Calculated properties

At the RPBE level, interstitial C at the Σ3 (112)[1-10] symmetric tilt grain boundary in fluorite CoSi2 (0.96 solute atoms per nm²) (remark: not checked against measurements) shows a segregation energy from the same sort of site in bulk CoSi2 (negative if bound) (most stable site) of -1.00 eV.